{"formula": "Au2AgZn", "sg": "P4/mmm", "case": "(110) surface, 8.5 Å film", "xc": "r²SCAN+D3(BJ)", "WF [eV]": 4.58}
{"formula": "intermetallic Ir₂CoZn", "case": "(100) thin film, film thickness ~9 Å", "xc": "HSE06", "remark": "doubtful", "WF [eV]": 4.86}
{"formula": "intermetallic VMoRu(100)", "sg": "P4/nmm", "case": "7.5 Å slab", "xc": "r²SCAN+D3(BJ)", "WF [eV]": 3.86}
{"formula": "intermetallic Zr₂Ni₂Sn(100)", "sg": "P4₂/mnm", "case": "7.0 Å slab", "xc": "r2SCAN", "WF [eV]": 3.67}
{"formula": "PdAu4In", "sg": "C2/m", "case": "(100) surface, 8.7 Å film", "xc": "MVS", "WF [eV]": 4.70}
{"formula": "niobium iridium sulfide (Nb₂IrS₆)", "sg": "C2/m", "case": "isolated sheet, 1 monolayer", "xc": "rMS-RPBEl", "remark": "doubtful", "WF [eV]": 4.84}
{"formula": "Y₄CTe₂(001)", "sg": "C2/m", "case": "7.3 Å slab", "xc": "HSE06", "WF [eV]": 2.70}
{"formula": "Li", "case": "(0001) film, about 15 Å thick, with Mn for the outermost Li", "xc": "PBEsol", "WF [eV]": 3.70}
{"formula": "intermetallic Sc₈AgGa₂(110)", "sg": "C2/m", "case": "8.9 Å slab", "xc": "PBEsol", "WF [eV]": 3.25}
{"formula": "LaIr₂GeP(100)", "sg": "P4/nmm", "case": "4.1 Å slab", "xc": "r²SCAN+SOC", "WF [eV]": 3.86}
{"formula": "Hf2TiTe6", "case": "neutral Te vacancy (next to 3 Hf) in a sheet, 27-atom cell", "xc": "SOGGA", "WF [eV]": 4.63}
{"formula": "intermetallic Cu₈Al", "case": "(100) thin film, film thickness ~8 Å, {110}-oriented with respect to the parent cubic axes, Ag in place of the outermost Cu", "xc": "r2SCAN", "remark": "doubtful", "WF [eV]": 4.18}
{"formula": "PtPdTe₃S", "case": "Cu substitutional on Pt in a sheet, 1 in every 4 substituted", "xc": "r²SCAN+rVV10", "remark": "doubtful", "WF [eV]": 4.76}
{"formula": "intermetallic Nb₆VPt(100)", "sg": "I4/mmm", "case": "4.6 Å slab", "xc": "r²SCAN+SOC", "WF [eV]": 4.33}
{"formula": "intermetallic YSc₂Al(110)", "sg": "P4mm", "case": "11.7 Å slab", "xc": "WC", "WF [eV]": 3.20}
{"formula": "intermetallic ScZr₅Ru₄(110)", "sg": "P4/mmm", "case": "9.2 Å slab", "xc": "HSE06", "WF [eV]": 4.00}